First-principles data

compound; system; functional; remark; result
a Si dangling bond (backed by two C and one N) near the interface of nitrided SiO2 on 4H-SiC(11-20); 0.6 Å into the 4H-SiC from interface 2, total charge 0, reaction: Si• + H2O → Si-OH + H; HSE06; "one path at one site in one model; the bonds that change differ from those named; an end point may not be fully relaxed; not checked against measurements"; backward barrier 0.71 eV
β-Si3N4(0001) with 6.0 NH2 and 6.0 NH per nm²; "etch step (*N)2(*NH)Ge(NH2) + HF(g) → (*N)2(*NH)GeF + NH3(g) (HF replacing NH2; Ge in place of the reacting Si atom), 1.50 nm² cell"; RPBE//r²SCAN+rVV10; "r2SCAN+rVV10 missed its lab check on barriers; a higher saddle may lie on the way; the saddle covers only a later part of the step; the saddle covers only part of the step"; reverse barrier height measured from the adsorbed product state 1.47 eV
α-cristobalite SiO2(101) with 4.9 single silanols per nm²; "etch step (*O)SiF3 + HBr(g) → *OH + SiBrF3(g) (HBr breaking the last Si-O back bond; once the site has reacted with 2 HF), 1.63 nm² cell"; RPBE//r²SCAN+rVV10; "r2SCAN+rVV10 missed its lab check on barriers; a higher saddle may lie on the way; the saddle covers only a later part of the step; the saddle covers only part of the step"; reverse barrier height measured from the adsorbed product state 1.23 eV
H-covered Si0.5Ge0.5(100) surface (2×1, 1 H on each dimer atom); "etch step (*Ge)Si(OH)3 + H2O(g) → *GeH + Si(OH)4(g) (H2O breaking the last Si-Ge back bond; once the site has reacted with 2 H2O), scission of the 2.39 Å bond at the Si with starting bonds Si-O 1.63, 1.64, 1.64 Å and Si-Ge 2.39 Å, in-plane cell area 1.22 nm²"; HSE06-D3(BJ)//r²SCAN+rVV10; "r2SCAN+rVV10 missed its lab check on barriers; may include the relief of strain in an etched pit; one random arrangement of the alloy"; reverse barrier height measured from the adsorbed product state 1.96 eV
near-interfacial V_O in model 2 of an amorphous SiO2/InGaZnO4 bilayer, both layers amorphous; 2.3 Å into the amorphous InGaZnO4 from interface 1, total charge +2, reaction: H in the O vacancy + H on a nearby anion → the vacancy + H2; HSE06; "one path at one site in one model; an end point may not be fully relaxed; may include a change elsewhere in the stack; no saddle lies above both ends; not checked against measurements"; backward barrier 0.00 eV
hydroxylated monoclinic HfO2(-111), with 2.3 terminal OH and 2.3 bridging OH per nm²; reaction O-H* + HfCp(NMe2)3 → O-Hf(C5H5)(NMe2)2* + HNMe2 (first ligand exchange), 1.31 nm² cell; ωB97M-V//r²SCAN+rVV10; "r2SCAN+rVV10 missed its lab check on barriers; a barrierless path may exist; a higher saddle may lie on the way; a lower path may exist; other bonds change too"; activation energy of the reverse reaction starting from the adsorbed products 1.17 eV
(110) surface of tungsten carrying 3.5 Cl per nm² on the terrace; etch step *WCl3 + *Cl → WCl4(g) (the W is an adatom, and takes Cl from the terrace), 1.13 nm² slab cell; RPBE//r²SCAN+rVV10; "not checked against measurements; a higher saddle may lie on the way; a structure isn't fully relaxed"; Ea,rev (from the adsorbed products) 0.17 eV
near-interface Si dangling bond backed by three O, SiO2 on Si0.75Ge0.25(001) strained to Si; 3.6 Å into the amorphous SiO2 from interface 2, total charge 0, reaction: Si-H + HF → Si-F + H2; r²SCAN; "one path at one site in one model; the products have a lower arrangement; not checked against measurements"; "backward barrier 2.57 eV; EFS − EIS -0.96 eV"
otherwise H-covered Ge(001)-2×1; "reaction SiH3* + H* → SiH2* + H2(g) (elimination from an adsorbed fragment; the group's H leaves with the other site's H) at the two atoms of one dimer (Ge-SiH3 and Ge-H), 2.56 nm² cell"; rev-vdW-DF2//r²SCAN+rVV10; "not checked against measurements; a spin crossing wasn't calculated; the path's product lies well above the lowest"; activation energy of the reverse reaction starting from the adsorbed products -0.05 eV
GaAs(110), with one OH on each top Ga and one H on each top As; etch step *Ga + *OH + HI(g) → *Ga-I + H2O(g) (HI turning OH into H2O), 1.35 nm² cell; RPBE//r²SCAN+rVV10; "not checked against measurements; a higher saddle may lie on the way; the saddle covers only a later part of the step; the saddle covers only part of the step; the surface is metastable, as it has a lower form"; Ea,rev (from the adsorbed products) 0.74 eV
otherwise H-covered 4H-SiC(000-1) with bilayer steps; reaction C3H8(g) → CH(CH3)2* + H* (dissociative adsorption) at two neighbouring atoms of a step's edge (bare Si and bare Si), 2.62 nm² cell; rev-vdW-DF2//r²SCAN+rVV10; "r2SCAN+rVV10 missed its lab check on barriers; a spin crossing wasn't calculated"; reverse activation barrier Ea(rev) 2.89 eV
hydroxylated hexagonal La2O3(0001), with 10.0 OH per nm²; etch step *La + *OH + HBr(g) → *La-Br + H2O(g) (HBr turning OH into H2O), 1.20 nm² slab cell; RPBE//r²SCAN+rVV10; "not checked against measurements; a higher saddle may lie on the way; a lower path may exist; the saddle covers only a later part of the step; the saddle covers only part of the step; the saddle may be that of another motion; the surface has many forms, and lower ones may exist; the surface is metastable, as it has a lower form"; Ea,rev (from the adsorbed products) -0.02 eV
a Ga dangling bond (backed by three N) near the interface of Si3N4 on GaN(1-100); 0.7 Å into the GaN from interface 1, total charge 0, reaction: Ga• + H2 → Ga-H + H; r²SCAN+rVV10; "one path at one site in one model; the end was held apart, and is no minimum; a doubtful saddle; no saddle lies above both ends; not checked against measurements"; backward barrier 0.00 eV
V_O near the a-Al2O3/a-In3GaZn2O8 interface; 1.4 Å into the amorphous Al2O3 from interface 2, total charge 0, reaction: the O vacancy + H2 → 2 H on its cations; RPBE; "one path at one site in one model; not checked against measurements"; backward barrier 2.04 eV
bare TiO2 anatase (101); "etch step *TiCl3 + HCl(g) → *TiCl3-Cl + H (on 1 O) (HCl splitting its H-Cl bond; once the site has reacted with 3 HCl), 1.16 nm² slab cell"; HSE06-D3(BJ)//r²SCAN+rVV10; "not checked against measurements; a higher saddle may lie on the way; a lower path may exist; other bonds change too; the product isn't quite the equation's; the saddle covers only a later part of the step; the saddle covers only part of the step; the saddle may be that of another motion"; barrier height for the reverse reaction 0.67 eV
Si(110):H (1 H per top Si); "etch step (*Si)SiF3 + HF(g) + HF(g) → *SiH + HF(g) + SiF4(g) (HF breaking the last Si-Si back bond, with a second HF as the proton's relay; once the site has reacted with 2 HF), A_cell = 1.25 nm²"; r²SCAN+rVV10; "this method missed its lab check on barriers; may include the relief of strain in an etched pit"; Ea,rev (from an intermediate) 4.29 eV